## tetragonal Hg4BeSe5 (space group I-4), F substitutional on Se, 8g position, fractional coordinates 0.08, 0.82, 0.79, growth environment where the defect forms most readily
r²SCAN+rVV10 with HSE06 band edges results
defect formation energy at the valence band maximum (q = +1): 0.80 eV
defect formation energy at the valence band maximum (q = 0): 1.41 eV
defect formation energy at the valence band maximum (q = -1): 2.46 eV